Compound & Symmetry & System & Method & Remark & Result \\
\hline
In₂Ga₃AlN₆ & Cm, #8 & (100) in-plane biaxial strain of +2.4% & MACE-MPA-0+D3(BJ) (machine-learned potential) & - & volume 13 Å^3/atom \\
SbGaSe2Te & R3m & - & PBE+D3(BJ) & - & a-axis lattice constant 3.994 Å; c-axis lattice parameter 27.75 Å; theoretical density 6.197 g/cc; mean distance to the closest neighbouring atom 2.765 Å \\
IrMn & Cmmm, #65 & - & r2SCAN & not the ground state & theoretical density 14.27 g/cc; mean distance to the closest neighbouring atom 2.594 Å; a-axis lattice constant 2.916 Å; lattice parameter b 4.598 Å; c-axis lattice parameter 4.290 Å; average Mn-site bond length (10 nearest neighbors) 2.710 Å \\
Si₇C₄Ge₃ & R3m, #160 & at a pressure of 1.5 GPa & LDA & - & volume 13 Å^3/atom \\
Mg₂CdZnO₄ & P4mm, #99 & uniaxially strained by +1.6% along [110] & PBEsol & without LO-TO splitting & highest-frequency Γ mode without LO–TO splitting 569 cm⁻¹ \\
Rh₂Co₄Ni & Imm2, #44 & (100) in-plane biaxial strain of -2.4% & PET-OMat-S (machine-learned potential) & - & volume 12 Å^3/atom \\
Ga2Al2AsSb3 & R3m & - & PBEsol & - & Debye temperature derived from elastic moduli 284.0 K \\
Sr₂ZrTiO₆ & P4/mmm, #123 & - & MS2 & doubtful: it includes the strain energy of another functional's geometry & enthalpy of formation -3.4 eV/atom \\